{"compound": "MnFeSi2", "space_group": "#4", "system": "(100)-oriented surface, film thickness 13.3 Å", "method": "r²SCAN", "total magnetic moment per atom [Bohr magnetons per atom]": 0.89}
{"compound": "K2VBr6", "space_group": "#225", "system": "(111)-oriented surface, film thickness 11.7 Å", "method": "PBEsol", "total magnetic moment per atom [Bohr magnetons per atom]": 0.11}
{"compound": "Sr2Mn2SnO8", "space_group": "#12", "system": "(110)-oriented surface, film thickness 15.5 Å", "method": "PBEsol", "total magnetic moment per atom [Bohr magnetons per atom]": 0.46}
{"compound": "Sn2NiF6", "space_group": "#147", "system": "two-dimensional structure, 2-layer stack", "method": "HISS", "total magnetic moment per atom [Bohr magnetons per atom]": 0.22}
{"compound": "TiBiSe2", "space_group": "#187", "system": "(11-20)-oriented surface, film thickness 3.5 Å", "method": "r²SCAN", "remark": "doubtful", "total magnetic moment per atom [Bohr magnetons per atom]": 0.28}
{"compound": "V4Se7S", "space_group": "#156", "method": "r²SCAN+D3(BJ)", "total magnetic moment per atom [Bohr magnetons per atom]": 0.36}
{"compound": "PdNiF6", "space_group": "R-3", "system": "(11-20) surface, 4.9 Å film", "method": "HSE06", "total magnetic moment per atom [Bohr magnetons per atom]": 0.25}
{"compound": "U2Ir2Sn", "space_group": "P4/mbm", "system": "(100) surface, 3.8 Å film", "method": "r²SCAN", "total magnetic moment per atom [Bohr magnetons per atom]": 0.92}
{"compound": "UCuGe", "space_group": "#187", "method": "HSE06", "total magnetic moment per atom [Bohr magnetons per atom]": 0.93}
{"compound": "MnRu5Al10", "space_group": "#107", "method": "r²SCAN", "total magnetic moment per atom [Bohr magnetons per atom]": 0.17}
{"compound": "MnNi3", "space_group": "#139", "system": "(100)-oriented surface, film thickness 7.0 Å", "method": "r²SCAN", "remark": "not the ground state", "total magnetic moment per atom [Bohr magnetons per atom]": 1.49}
{"compound": "Ru2CoNi", "space_group": "#47", "method": "AM05", "total magnetic moment per atom [Bohr magnetons per atom]": 0.27}
{"compound": "Ni8CuAu", "space_group": "C2/m", "method": "LDA", "total magnetic moment per atom [Bohr magnetons per atom]": 0.43}
{"compound": "Co2Ag2Cu", "system": "(001) film, about 11 Å thick (on the ordered crystal's own axes), with In for the outermost Ag", "method": "HSE06", "total magnetic moment per atom [Bohr magnetons per atom]": 0.77}
{"compound": "Cs4IrO4", "space_group": "#12", "system": "(010)-oriented surface, film thickness 13.3 Å", "method": "r²SCAN", "total magnetic moment per atom [Bohr magnetons per atom]": 0.33}
{"compound": "CaCo4In6", "space_group": "#121", "system": "(001)-oriented surface, film thickness 9.5 Å", "method": "HSE06", "total magnetic moment per atom [Bohr magnetons per atom]": 0.56}